Computed values

At the RS-DDH level, C13H10N4Se5 [C2] shows a calculated band gap of 1.7 eV.